DFT results

Calculations on splitting of surface-bound RuO(acac) into RuO* and acac* at Ru(0001) (acac: acetylacetonate) with harmonic transition-state theory on optB88-vdW//rev-vdW-DF2 (remark: the same calculation in rev-vdW-DF2 missed its lab check on barriers; close to its periodic image, so may depend on the cell's size; the barrier may be too low, as DFT didn't follow the whole path) yield a 200 °C forward rate constant, log10(k/s⁻¹) of 5.3, a 300 °C forward rate constant, log10(k/s⁻¹) of 6.6, a 400 °C forward rate constant, log10(k/s⁻¹) of 7.6 and a log10(k_rev/s⁻¹) at 300 °C, per site at unit coverages of 7.3. Calculations on the reaction CH3CH2I* → CH2CH2I* + H* on Ir(111) with harmonic transition-state theory on RPBE//rev-vdW-DF2 (remark: further bonds break past the saddle) yield a 200 °C forward rate constant, log10(k/s⁻¹) of 10.6, a 300 °C forward rate constant, log10(k/s⁻¹) of 11.0, a 400 °C forward rate constant, log10(k/s⁻¹) of 11.3, a log10(k_rev/s⁻¹) at 300 °C, per site at unit coverages of 12.1 and a log10 of the reactive sticking coefficient at 300 °C of -4.3. Calculations on the reaction cyclo[CCHCHCHCHCH]* → cyclo[CCCHCHCHCH]* + H* on Mo/Si-terminated tetragonal MoSi2(110) with harmonic transition-state theory on optB88-vdW//rev-vdW-DF2 (remark: the same calculation in rev-vdW-DF2 missed its lab check on barriers) yield a 200 °C forward rate constant, log10(k/s⁻¹) of 10.7, a 300 °C forward rate constant, log10(k/s⁻¹) of 11.2, a 400 °C forward rate constant, log10(k/s⁻¹) of 11.5 and a log10(k_rev/s⁻¹) at 300 °C, per site at unit coverages of 7.0. With harmonic transition-state theory on optB88-vdW//rev-vdW-DF2, we obtain for the reaction Ru(CO)* → Ru* + CO* on Ru/Si-terminated CsCl-type RuSi(110) (remark: the same calculation in rev-vdW-DF2 missed its lab check on barriers) a 200 °C forward rate constant, log10(k/s⁻¹) of 6.9, a 300 °C forward rate constant, log10(k/s⁻¹) of 7.8, a 400 °C forward rate constant, log10(k/s⁻¹) of 8.5 and a log10(k_rev/s⁻¹) at 300 °C, per site at unit coverages of 10.1. With harmonic transition-state theory on optB88-vdW//rev-vdW-DF2, we obtain for the IrSi(011) surface reaction cyclo[CH(SiH3)CHCHCHCH]* → cyclo[CH(SiH2)CHCHCHCH]* + H* (silicon termination, unit cell with b < a < c) (remark: the same calculation in rev-vdW-DF2 missed its lab check on barriers; it probably has a faster way to split; DFT didn't follow the whole path) a 200 °C forward rate constant, log10(k/s⁻¹) of 5.0, a 300 °C forward rate constant, log10(k/s⁻¹) of 6.3, a 400 °C forward rate constant, log10(k/s⁻¹) of 7.1, a log10(k_rev/s⁻¹) at 300 °C, per site at unit coverages of -3.6 and a log10 of the reactive sticking coefficient at 300 °C of -0.1. With harmonic transition-state theory on RPBE//rev-vdW-DF2, we obtain for the surface reaction BOC(CH3)(CHC(CH3)(O))(ads) → acac(ads) + B(ads) on Mo(110) (acac: acetylacetonate) a 200 °C forward rate constant, log10(k/s⁻¹) of 0.3, a 300 °C forward rate constant, log10(k/s⁻¹) of 2.4, a 400 °C forward rate constant, log10(k/s⁻¹) of 3.8 and a log10(k_rev/s⁻¹) at 300 °C, per site at unit coverages of 1.1. With harmonic transition-state theory on RPBE//rev-vdW-DF2, we obtain for decomposition of adsorbed Rh(CH2CHCH2)(CO)2 to adsorbed Rh(CO)2 and adsorbed CH2CHCH2 on the Rh(111) surface (remark: DFT didn't follow the whole path) a 200 °C forward rate constant, log10(k/s⁻¹) of 3.4, a 300 °C forward rate constant, log10(k/s⁻¹) of 4.9, a 400 °C forward rate constant, log10(k/s⁻¹) of 6.0, a log10(k_rev/s⁻¹) at 300 °C, per site at unit coverages of 7.0 and a log10 of the reactive sticking coefficient at 300 °C of -0.2. Calculations on H loss from cyclo[CH2CH2CH2CH2CH]* to the surface, giving cyclo[CH2CH2CH2CHCH]* + H*, on Co/Si-terminated CoSi(100) with harmonic transition-state theory on r2SCAN+rVV10//rev-vdW-DF2 (remark: the same calculation in rev-vdW-DF2 missed its lab check on barriers; the slab's lower magnetic state isn't used) yield a 200 °C forward rate constant, log10(k/s⁻¹) of 7.9, a 300 °C forward rate constant, log10(k/s⁻¹) of 8.9, a 400 °C forward rate constant, log10(k/s⁻¹) of 9.5 and a log10(k_rev/s⁻¹) at 300 °C, per site at unit coverages of 7.9. Calculations on Al(CH3CH(CH2)CH3)3Cl* + RuCl(CO)3* → Al(CH3CH(CH2)CH3)2Cl* + Ru(CH3CH(CH2)CH3)Cl(CO)3* on the Al-terminated RuAl(100) surface with harmonic transition-state theory on rev-vdW-DF2 (remark: this method missed its lab check on barriers; a much lower path may exist) yield a common logarithm of the rate constant of the forward reaction in s⁻¹ per site, at 200 °C and unit coverages of -8.9, a common logarithm of the rate constant of the forward reaction in s⁻¹ per site, at 300 °C and unit coverages of -5.1, a common logarithm of the rate constant of the forward reaction in s⁻¹ per site, at 400 °C and unit coverages of -2.4 and a log10(k_rev/s⁻¹) at 300 °C, per site at unit coverages of -2.0. With harmonic transition-state theory on RPBE//rev-vdW-DF2, we obtain for the reaction Al(acac)I* → AlI* + acac* on Al-terminated θ-CuAl2(001) (acac: acetylacetonate) (remark: the surface itself rearranges) a 200 °C forward rate constant, log10(k/s⁻¹) of 1.9, a 300 °C forward rate constant, log10(k/s⁻¹) of 3.8, a 400 °C forward rate constant, log10(k/s⁻¹) of 5.2 and a log10(k_rev/s⁻¹) at 300 °C, per site at unit coverages of 6.5. Calculations on TiHN* dissociation into TiH* and N* on the N/Ti-terminated TiN(100) surface with harmonic transition-state theory on RPBE//rev-vdW-DF2 (remark: the saddle has no imaginary mode on a rigid slab) yield a 200 °C forward rate constant, log10(k/s⁻¹) of -22.8, a 300 °C forward rate constant, log10(k/s⁻¹) of -16.7, a 400 °C forward rate constant, log10(k/s⁻¹) of -12.3 and a log10(k_rev/s⁻¹) at 300 °C, per site at unit coverages of 10.9. With harmonic transition-state theory on optB88-vdW//rev-vdW-DF2, we obtain for ring-opening of surface-bound cyclo[CCHCHCHCH] into CHCHCHCHC* on the aluminum/nickel-terminated (110) facet of NiAl (remark: the same calculation in rev-vdW-DF2 missed its lab check on barriers) a 200 °C forward rate constant, log10(k/s⁻¹) of 0.7, a 300 °C forward rate constant, log10(k/s⁻¹) of 2.8, a 400 °C forward rate constant, log10(k/s⁻¹) of 4.3 and a lg(k_rev/s⁻¹) at 300 °C of 4.6. With harmonic transition-state theory on RPBE//rev-vdW-DF2, we obtain for Al(N(CH3)2)Cl* → AlCl* + N(CH3)2* on the Al/Rh-terminated RhAl(110) surface a 200 °C forward rate constant, log10(k/s⁻¹) of 4.1, a 300 °C forward rate constant, log10(k/s⁻¹) of 5.6, a 400 °C forward rate constant, log10(k/s⁻¹) of 6.6 and a log10(k_rev/s⁻¹) at 300 °C, per site at unit coverages of 10.3. With harmonic transition-state theory on r2SCAN+rVV10//rev-vdW-DF2, we obtain for the PtSi(011) surface reaction cyclo[C(CH3)(SiI3)CHCHCHCH]* → cyclo[C(CH3)(SiI2)CHCHCHCH]* + I* (silicon termination, unit cell with b < a < c) (remark: the same calculation in rev-vdW-DF2 missed its lab check on barriers) a 200 °C forward rate constant, log10(k/s⁻¹) of 6.8, a 300 °C forward rate constant, log10(k/s⁻¹) of 8.0, a 400 °C forward rate constant, log10(k/s⁻¹) of 8.8, a log10(k_rev/s⁻¹) at 300 °C, per site at unit coverages of -8.5 and a log10 of the reactive sticking coefficient at 300 °C of 0.0. Calculations on bond scission in Mo(NH2)F2* to give MoF2* and NH2* on a β-Mo2N(001) slab terminated by Mo and N atoms with harmonic transition-state theory on optB88-vdW//rev-vdW-DF2 (remark: the same calculation in rev-vdW-DF2 missed its lab check on barriers) yield a 200 °C forward rate constant, log10(k/s⁻¹) of 5.2, a 300 °C forward rate constant, log10(k/s⁻¹) of 6.6, a 400 °C forward rate constant, log10(k/s⁻¹) of 7.5 and a log10(k_rev/s⁻¹) at 300 °C, per site at unit coverages of 8.6. With harmonic transition-state theory on rev-vdW-DF2, we obtain for SiHCl3* → SiCl3* + H* on Si-terminated C54-TiSi2(111) (8.8 preadsorbed Si/nm²) (slab area 1.36 × 10⁻¹⁴ cm² per cell) (remark: this method missed its lab check on clean surfaces' barriers) a 200 °C forward rate constant, log10(k/s⁻¹) of 3.4, a 300 °C forward rate constant, log10(k/s⁻¹) of 4.9, a 400 °C forward rate constant, log10(k/s⁻¹) of 5.9, a log10(k_rev/s⁻¹) at 300 °C, per site at unit coverages of 0.1 and a log10 of the reactive sticking coefficient at 300 °C of -8.1.